At the transition-state theory on rev-vdW-DF2//r2SCAN+rVV10 level, the reaction O-[C2H6ClSi]* + HfCl4 → O-HfCl3* + [C2H6ClSi]Cl at a full inhibitor layer of dichlorodimethylsilane (bound by SiMe2Cl2 + H* → SiC2H6Cl* + HCl; 2.8 per nm²), less one molecule per cell, on amorphous SiO2 surface bearing 4.1 OH groups per nm² (1.45 nm² cell, gas at 10 Pa) (remark: not checked against measurements; one patch of a glass that a learned potential made; the slab has a lower form; with estimated vibrations) shows a log10 of the site-normalized net reaction rate in s⁻¹ at 150 °C, with competing channels neglected of -16.9, a log10 of the site-normalized net reaction rate in s⁻¹ at 250 °C, with competing channels neglected of -13.8 and a log10 of the site-normalized net reaction rate in s⁻¹ at 350 °C, with competing channels neglected of -11.7.
According to transition-state theory on optB88-vdW//r2SCAN+rVV10, the reaction MoCp2H2 → MoH(C5H5)2* + H* (MoCp2H2 = bis(cyclopentadienyl)dihydridomolybdenum) at a full inhibitor layer of aniline (bound by aniline → C6H6N* + ½ H2; 2.0 per nm²) on bare (110) face of tungsten (1.48 nm² cell, gas at 10 Pa) (remark: not checked against measurements; a spectator ligand has slipped on or left its metal; assumes that the H is carried off; from a constrained structure, not a true saddle; with estimated vibrations) has a log10 of the site-normalized net reaction rate in s⁻¹ at 150 °C, with competing channels neglected of -3.7, a log10 of the site-normalized net reaction rate in s⁻¹ at 250 °C, with competing channels neglected of -1.3 and a log10 of the site-normalized net reaction rate in s⁻¹ at 350 °C, with competing channels neglected of -1.1.
According to transition-state theory on ωB97M-V//r2SCAN+rVV10, the reaction Mo(CO)6 → Mo(CO)5* + CO at a full inhibitor layer of ethanol (bound by EtOH + OH* → C2H5O* + H2O; 5.4 per nm²) on amorphous Al2O3 with 7.2 OH per nm² (1.11 nm² cell, gas at 10 Pa) (remark: not checked against measurements; a higher saddle may lie on the way; a surface atom is drawn up, over an unknown barrier; an unconfirmed saddle; one patch of a glass that a learned potential made; the slab has a lower form; with estimated vibrations) has a log10 of the site-normalized net reaction rate in s⁻¹ at 150 °C, with competing channels neglected of -27.1, a log10 of the site-normalized net reaction rate in s⁻¹ at 250 °C, with competing channels neglected of -22.0 and a log10 of the site-normalized net reaction rate in s⁻¹ at 350 °C, with competing channels neglected of -18.5.
According to transition-state theory on rev-vdW-DF2//r2SCAN+rVV10, the reaction HfCp(NMe2)3 → Hf(C5H5)(NMe2)2* + NMe2* (HfCp(NMe2)3 = (cyclopentadienyl)tris(dimethylamido)hafnium) at a full inhibitor layer of methanethiol (bound by MeSH → CH3S* + ½ H2; 6.1 per nm²), less one molecule per cell, on bare (111) face of copper (1.48 nm² cell, gas at 10 Pa) (remark: not checked against measurements; an unconfirmed saddle; the inhibitors move aside, over an unknown barrier; the product can fall back, so it assumes a further step that takes 1 s; with estimated vibrations) has a log10 of the site-normalized net reaction rate in s⁻¹ at 150 °C, with competing channels neglected of -22.7, a log10 of the site-normalized net reaction rate in s⁻¹ at 250 °C, with competing channels neglected of -21.7 and a log10 of the site-normalized net reaction rate in s⁻¹ at 350 °C, with competing channels neglected of -20.9.
At the transition-state theory on rev-vdW-DF2//r2SCAN+rVV10 level, the reaction Hf(NMe2)4 → Hf(NMe2)3* + NMe2* (Hf(NMe2)4 = tetrakis(dimethylamido)hafnium) at a full inhibitor layer of 3-hexyne (bound by hexyne → C6H9* + ½ H2; 3.2 per nm²), less one molecule per cell, on bare (0001) face of ruthenium (1.57 nm² cell, gas at 10 Pa) (remark: not checked against measurements; from a constrained structure, not a true saddle; the final products' energy is unknown; with estimated vibrations) shows a log10 of the site-normalized net reaction rate in s⁻¹ at 150 °C, with competing channels neglected of -25.6, a log10 of the site-normalized net reaction rate in s⁻¹ at 250 °C, with competing channels neglected of -22.0 and a log10 of the site-normalized net reaction rate in s⁻¹ at 350 °C, with competing channels neglected of -19.5.
At the transition-state theory on optB88-vdW//r2SCAN+rVV10 level, the reaction N-H* + Hf(NMe2)4 → N-Hf(NMe2)3* + HNMe2 (Hf(NMe2)4 = tetrakis(dimethylamido)hafnium) at a full inhibitor layer of acetic acid (bound by AcOH + NH2* → C2H3O2* + NH3; 4.3 per nm²) on non-crystalline Si3N4 with 4.3 surface NH2 and 4.3 surface NH per square nanometer (1.16 nm² cell, gas at 10 Pa) (remark: not checked against measurements; its edge-sharing tetrahedra may be unusually reactive; one patch of a glass that a learned potential made; the slab has a lower form; with estimated vibrations) shows a log10 of the site-normalized net reaction rate in s⁻¹ at 150 °C, with competing channels neglected of -11.0, a log10 of the site-normalized net reaction rate in s⁻¹ at 250 °C, with competing channels neglected of -10.0 and a log10 of the site-normalized net reaction rate in s⁻¹ at 350 °C, with competing channels neglected of -9.4.
According to transition-state theory on rev-vdW-DF2//r2SCAN+rVV10, the reaction Ru(PhEt)(Et-chd) → Ru(PhEt)* + Et-chd* (Ru(PhEt)(Et-chd) = (1-ethyl-1,4-cyclohexadiene)(ethylbenzene)ruthenium) at a full inhibitor layer of aniline (bound by aniline → C6H6N* + ½ H2; 4.5 per nm²) on bare TiN(100) (1.78 nm² cell, gas at 10 Pa) (remark: not checked against measurements; a structure isn't fully relaxed; a surface atom is drawn up, over an unknown barrier; from a constrained structure, not a true saddle; its electronic state is in doubt; the final products' energy is unknown; with estimated vibrations) has a log10 of the site-normalized net reaction rate in s⁻¹ at 150 °C, with competing channels neglected of -70.2, a log10 of the site-normalized net reaction rate in s⁻¹ at 250 °C, with competing channels neglected of -57.0 and a log10 of the site-normalized net reaction rate in s⁻¹ at 350 °C, with competing channels neglected of -48.1.
At the transition-state theory on rev-vdW-DF2//r2SCAN+rVV10 level, the reaction O-H* + MoO2Cl2 → O-MoO2Cl* + HCl at a full inhibitor layer of acetylacetone (enol) (bound by Hacac + OH* → C5H7O2* + H2O; 3.3 per nm²), less one molecule per cell, on amorphous HfO2 surface bearing 6.7 OH groups per nm² (1.19 nm² cell, gas at 10 Pa) (remark: not checked against measurements; from a constrained structure, not a true saddle; one patch of a glass that a learned potential made; the products lie above the transition state; with estimated vibrations) shows a log10 of the site-normalized net reaction rate in s⁻¹ at 250 °C, with competing channels neglected of 3.3, a log10 of the site-normalized net reaction rate in s⁻¹ at 400 °C, with competing channels neglected of 2.9 and a log10 of the site-normalized net reaction rate in s⁻¹ at 550 °C, with competing channels neglected of 2.5.
At the transition-state theory on optB88-vdW//r2SCAN+rVV10 level, the reaction MoO2Cl2 → MoO2Cl* + Cl* at a full inhibitor layer of methanethiol (bound by MeSH → CH3S* + ½ H2; 7.8 per nm²), less one molecule per cell, on bare (110) face of molybdenum (1.54 nm² cell, gas at 10 Pa) (remark: not checked against measurements; a product has no bond to the surface, and might desorb; its electronic state is in doubt; the product can fall back, so it assumes a further step that takes 1 s; with estimated vibrations) shows a log10 of the site-normalized net reaction rate in s⁻¹ at 250 °C, with competing channels neglected of -15.9, a log10 of the site-normalized net reaction rate in s⁻¹ at 400 °C, with competing channels neglected of -12.3 and a log10 of the site-normalized net reaction rate in s⁻¹ at 550 °C, with competing channels neglected of -11.4.